r2SCAN+rVV10 predicts that bis(ethylcyclopentadienyl)ruthenium adsorbed on a-Al₂O₃ with 7.2 F/nm² (1.11 nm² surface unit cell) (remark: one patch of a glass that a learned potential made; the slab has a lower form) has a minimum C(molecule)–Al(surface) distance of 2.38 Å and a net molecular charge in the adsorbed state (Bader partitioning) of 0.06 e.